Simulation summary

* FeCo7 in Fm-3m, neutral Fe vacancy, 32-atom cell, Fe-rich: r2SCAN+rVV10 defect formation energy 2.14 eV
* ordered CaGa₀.₅Al₀.₅ in Cmcm, no. 63, neutral hydrogen interstitial, vs. pure elements, 32 atoms/cell: PET-OMat-S (machine-learned potential) defect formation energy -0.34 eV
* CrTi₃C₄ in R3̄m, no. 166, neutral titanium-site vacancy (site 2 of 2), vs. pure elements, 32 atoms/cell: PET-OMat-S (machine-learned potential) defect formation energy 8.07 eV
* LaIrRhSb2 in P4/nmm, neutral Sb-on-Rh antisite, 30-atom cell, from the pure elements: r2SCAN meta-GGA defect formation energy 1.56 eV
* Ga₃Ca₃Si in P1̄, no. 2, neutral calcium-site vacancy (8-fold site), vs. pure elements, 28 atoms/cell: DFT (PBEsol) defect formation energy 2.29 eV
* Al₈Mn₄Ca in I4/mmm, no. 139, neutral aluminum on the manganese site, vs. pure elements, 26 atoms/cell: MACE-MPA-0 (machine-learned potential) (remark: not the ground state) defect formation energy 0.20 eV
* YSc4AlN6 in Cm, neutral Y-on-Sc antisite (site 2 of 4), 24-atom cell, from the pure elements: optB86b-vdW (remark: doubtful: it includes the strain energy of another functional's geometry) defect formation energy 0.95 eV
* VIn₂MgO₆ in R3, no. 146, neutral magnesium on the indium site (site 2 of 2), vs. pure elements, 40 atoms/cell: DFT-LDA (remark: doubtful: it includes the strain energy of another functional's geometry) defect formation energy -2.50 eV
* ordered Ga₀.₅Al₀.₅As₀.₁₂₅Sb₀.₈₇₅ in P1, no. 1, neutral gallium on the aluminum site (site 4 of 4), vs. pure elements, 32 atoms/cell: PET-OMat-S+D3(BJ) (machine-learned potential) defect formation energy 0.01 eV
* ordered Cd₀.₈₇₅Hg₀.₁₂₅S₀.₅Se₀.₅ in P1, no. 1, neutral cadmium-site vacancy (site 2 of 7), vs. pure elements, 32 atoms/cell: PET-MAD-S 1.6 (machine-learned potential) defect formation energy 3.86 eV
* Ti5NbAl2C4 in P3m1, neutral Al vacancy (next to 6 Al and 6 Ti), 48-atom cell, from the pure elements: DFT (PBEsol) defect formation energy 2.99 eV
* Ca2ZnSn in P4/mmm, neutral Ca interstitial, 32-atom cell, from the pure elements: r2SCAN meta-GGA defect formation energy 1.02 eV
* SnHf₄Se₉Te in Cm, no. 8, neutral tin on the hafnium site (site 1 of 4), vs. pure elements, 30 atoms/cell: PET-OMat-S+D3(BJ) (machine-learned potential) defect formation energy 3.22 eV
* ordered W₀.₂₅Mo₀.₇₅Se₀.₅Te₁.₅ in Cm, no. 8, neutral tungsten on the molybdenum site (site 2 of 3), vs. pure elements, 24 atoms/cell: r2SCAN+rVV10 defect formation energy 0.55 eV
* VFeRh14 in P4/mmm, neutral Rh vacancy (site 4 of 5), 32-atom cell, from the pure elements: r2SCAN meta-GGA defect formation energy 2.15 eV
* InTiHf₂N in P4/mmm, no. 123, neutral hafnium on the titanium site, vs. pure elements, 30 atoms/cell: DFT (PBEsol) defect formation energy 0.52 eV
* Cr₅V in Cmmm, no. 65, neutral chromium-site vacancy (next to 4 Cr and 4 V), V-rich limit, 24-atom supercell: LAK (remark: doubtful: it includes the strain energy of another functional's geometry) defect formation energy 3.00 eV
* Pt11In5 in P2/m, neutral Pt vacancy (site 6 of 7), 32-atom cell, Pt-rich: PET-OMat-S (machine-learned potential) defect formation energy 0.90 eV
* WMn₃O₆ in R3̄, no. 148, neutral tungsten-site vacancy (site 2 of 2), vs. pure elements, 40 atoms/cell: r2SCAN meta-GGA (remark: not the ground state; doubtful) defect formation energy 4.93 eV
* Ca3Zn8In3 in C2/m, neutral In vacancy (8-fold site), 28-atom cell, from the pure elements: HSE06 hybrid DFT (remark: doubtful: it includes the strain energy of another functional's geometry) defect formation energy 1.27 eV
* cristobalite-type PNO in I2₁2₁2₁, no. 24, neutral nitrogen-site vacancy, vs. pure elements, 48 atoms/cell: MACE-MPA-0 (machine-learned potential) defect formation energy 2.15 eV
* ordered Ta₀.₅Nb₀.₅Mo₂P₃ in P6̄m2, no. 187, neutral molybdenum-site vacancy (site 1 of 2), vs. pure elements, 48 atoms/cell: r2SCAN meta-GGA (remark: doubtful) defect formation energy 2.77 eV
* Cu₂Pt₃Ca in P6/mmm, no. 191, neutral calcium self-interstitial, vs. pure elements, 36 atoms/cell: HSE06 hybrid DFT (remark: doubtful: it includes the strain energy of another functional's geometry) defect formation energy -0.13 eV
* Pb3S2Te in P-1, neutral Pb vacancy (next to 5 S and 1 Te), 24-atom cell, from the pure elements: DFT-LDA (remark: doubtful: it includes the strain energy of another functional's geometry) defect formation energy 2.24 eV